Simulation summary

1. amorphous phase of InGaZnO₄ (3 K/ps quench), O atom (bonded to 1 In, 1 Ga and 1 Zn at 1.84 to 2.17 Å), defect-free, quenched sample 8: LAK on r2SCAN geometries (remark: such values missed their lab check; a learned potential made the glass) quadrupole coupling C_Q of ¹⁷O -3.46 MHz